With r2SCAN with semicore states, we obtain for an O atom (bonded to 2 In and 2 Zn at 1.97 to 2.28 Å) in a-In–Ga–Zn–O with cation ratio In:Ga:Zn = 2:1:3 (defect-free, quenched sample 5) (remark: such values missed their lab check; a learned potential made the glass) a ¹⁷O quadrupole coupling constant (C_Q) of -3.37 MHz. With HSE06 on r2SCAN geometries, we obtain for an O atom (bonded to 2 Ga and 1 Zn; 3.45 Å from the defect) at interstitial H (charge -1; as a hydroxyl; nearest metals Ga at 2.5 Å, Zn at 2.5 Å, Zn at 2.5 Å, Zn at 2.6 Å and Ga at 2.7 Å) in gallium zinc oxide (amorphous, 2 Ga per 1 Zn) (remark: such values missed their lab check; a learned potential made the glass; metals trap two of the electrons; includes a lasting rearrangement of the glass) a ¹⁷O quadrupole coupling constant (C_Q) of 5.50 MHz. With LAK on r2SCAN geometries, we obtain for an O atom (bonded to 1 In, 1 Ga and 1 Zn at 1.86 to 2.05 Å) in a-In–Ga–Zn–O with cation ratio In:Ga:Zn = 1:4:1 (defect-free, quenched sample 7) (remark: such values missed their lab check; a learned potential made the glass) a ¹⁷O quadrupole coupling constant (C_Q) of 4.69 MHz. With HSE06 on r2SCAN geometries, we obtain for an O atom (bonded to 1 In and 2 Ga; 2.80 Å from the defect) at an O vacancy holding one H (charge +1; as H on metal; the missing O was bonded to 1 In and 2 Ga; nearest metals Ga at 1.8 Å, In at 2.2 Å, Ga at 2.5 Å, Ga at 3.4 Å and Ga at 3.8 Å) in a-In–Ga–Zn–O with cation ratio In:Ga:Zn = 2:3:1 (remark: such values missed their lab check; a learned potential made the glass) a ¹⁷O quadrupole coupling constant (C_Q) of 4.67 MHz. Calculations on an O atom (bonded to 3 Ga; to 2 Ga without the defect; 3.90 Å from the defect) at interstitial H (charge -1; as a hydroxyl; nearest metals Ga at 2.2 Å, Ga at 2.3 Å, In at 2.7 Å, Ga at 3.3 Å and Ga at 3.6 Å) in amorphous In-Ga oxide (In:Ga = 1:5) with LAK on r2SCAN geometries (remark: such values missed their lab check; a learned potential made the glass; the structure isn't a minimum in HSE06; it may ionize in a larger cell; metals trap two of the electrons, and in HSE06 such forms are almost never as stable as charge +1) yield a ¹⁷O quadrupole coupling constant (C_Q) of 5.07 MHz. Calculations on an O atom (bonded to 2 In and 2 Zn; 3.14 Å from the defect) at an O vacancy holding two H (charge +2; as one H on metal and a hydroxyl; the missing O was bonded to 3 In and 1 Zn; nearest metals Zn at 1.7 Å, In at 2.0 Å, In at 2.6 Å, In at 3.0 Å and In at 3.6 Å) in indium zinc oxide (amorphous, 1 In per 3 Zn) with r²SCAN (remark: such values missed their lab check; a learned potential made the glass) yield a ¹⁷O quadrupole coupling constant (C_Q) of 2.63 MHz and an EFG tensor asymmetry of 0.41. Calculations on an O atom (neighbours Zn at 1.97 Å (which has 4 O), Ga at 2.03 Å (5 O), In at 2.06 Å (4 O), In at 2.30 Å (6 O); 2.88 Å from the defect) at an O vacancy with one H 2.3 Å away (charge -1; as H on metal; the missing O was bonded to 2 In and 2 Ga; the metals nearest to the vacant site are In at 1.8 Å, Ga at 2.2 Å, In at 2.4 Å, Ga at 2.4 Å and In at 2.8 Å) in a-In–Ga–Zn–O with cation ratio In:Ga:Zn = 3:2:1 with r²SCAN (remark: such values missed their lab check; a learned potential made the glass; metals trap two of the electrons, and in HSE06 such forms are almost never as stable as charge +1) yield a ¹⁷O quadrupole coupling constant (C_Q) of -2.98 MHz and an EFG tensor asymmetry of 0.70. With HSE06 on r2SCAN geometries, we obtain for an O atom (bonded to 1 Ga and 3 Zn; 3.37 Å from the defect) at an O vacancy holding two H (charge +2; as one H on metal and a hydroxyl; the missing O was bonded to 2 Ga and 1 Zn; nearest metals Ga at 1.9 Å, Ga at 1.9 Å, Ga at 2.9 Å, Zn at 3.0 Å and Zn at 3.3 Å) in gallium zinc oxide (amorphous, 1 Ga per 2 Zn) (remark: such values missed their lab check; a learned potential made the glass) a ¹⁷O quadrupole coupling constant (C_Q) of -2.33 MHz. With LAK on r2SCAN geometries, we obtain for an O atom (bonded to 3 In and 1 Zn; 3.86 Å from the defect) at an O vacancy with one H 3.8 Å away (charge -1; as H on metal; the missing O was bonded to 3 In and 1 Zn; the metals nearest to the vacant site are Zn at 1.8 Å, In at 1.8 Å, In at 2.2 Å, Zn at 2.9 Å and In at 3.2 Å) in amorphous In-Zn oxide (In:Zn = 2:1) (remark: such values missed their lab check; a learned potential made the glass; it may ionize in a larger cell; metals trap two of the electrons, and in HSE06 such forms are almost never as stable as charge +1) a ¹⁷O quadrupole coupling constant (C_Q) of -1.13 MHz. With r2SCAN with semicore states, we obtain for an O atom (bonded to 3 In at 2.08 to 2.19 Å) in indium gallium oxide (amorphous, 2 In per 1 Ga) (defect-free, quenched sample 8) (remark: such values missed their lab check; a learned potential made the glass) a ¹⁷O quadrupole coupling constant (C_Q) of 2.50 MHz. Calculations on an O atom (bonded to 2 In and 2 Zn; to 3 In without the defect; 2.61 Å from the defect) at an O vacancy with one H 2.3 Å away (charge -1; as H on metal; the missing O was bonded to 3 In and 1 Ga; the metals nearest to the vacant site are In at 1.9 Å, In at 1.9 Å, Ga at 2.1 Å, In at 2.6 Å and Ga at 3.6 Å) in amorphous InGaZnO4 with r²SCAN (remark: such values missed their lab check; a learned potential made the glass; it may ionize in a larger cell; metals trap two of the electrons, and in HSE06 such forms are almost never as stable as charge +1) yield a ¹⁷O quadrupole coupling constant (C_Q) of 5.30 MHz and an EFG tensor asymmetry of 0.39. Calculations on an O atom (bonded to 1 Ga and 2 Zn; 3.02 Å from the defect) at interstitial H (charge +1; as a hydroxyl; nearest metals Zn at 2.2 Å, Ga at 2.3 Å, Zn at 2.4 Å, Zn at 2.6 Å and Ga at 2.6 Å) in gallium zinc oxide (amorphous, 1 Ga per 1 Zn) with r²SCAN (remark: such values missed their lab check; a learned potential made the glass) yield a ¹⁷O quadrupole coupling constant (C_Q) of 5.01 MHz and an EFG tensor asymmetry of 0.20. With r2SCAN with semicore states, we obtain for an O atom (bonded to 3 Ga at 1.86 to 2.01 Å) in amorphous Ga2O3 (defect-free, quenched sample 5) (remark: such values missed their lab check; a learned potential made the glass) a ¹⁷O quadrupole coupling constant (C_Q) of 6.99 MHz. With r²SCAN, we obtain for an O atom (bonded to 3 In; 3.72 Å from the defect) at interstitial H (charge -1; as H on metal; nearest metals In at 1.9 Å, In at 2.0 Å, Ga at 2.7 Å, In at 3.2 Å and In at 3.2 Å) in indium gallium oxide (amorphous, 3 In per 1 Ga) (remark: such values missed their lab check; a learned potential made the glass; usually not the lowest form at this charge; includes a lasting rearrangement of the glass) a ¹⁷O quadrupole coupling constant (C_Q) of 4.32 MHz and an EFG tensor asymmetry of 0.70. With LAK on r2SCAN geometries, we obtain for an O atom (bonded to 3 In and 1 Zn at 2.04 to 2.28 Å) in indium zinc oxide (amorphous, 1 In per 1 Zn) (defect-free, quenched sample 7) (remark: such values missed their lab check; a learned potential made the glass) a ¹⁷O quadrupole coupling constant (C_Q) of 2.09 MHz.